First-principles data

Compound, Space group, System, Functional, Remark, Theoretical HOMO-LUMO gap [eV]
Ge2Si5, "Cm, #8", "neutral germanium vacancy (site 2 of 4), 42-atom cell", PBEsol, doubtful: it relaxed to a cell whose proportions differ from the given one's by over 8%, 0.000